Calculated properties

* GaHHfO3 (space group Pbca): DFT (r2SCAN) density 6.52 g cm⁻³, atomization energy per atom 5.79 eV per atom
* Co2Th (space group Cmmm): DFT (r2SCAN) density 10.42 g cm⁻³, atomization energy per atom 5.21 eV per atom, density of states at the Fermi level 0.735 per eV per atom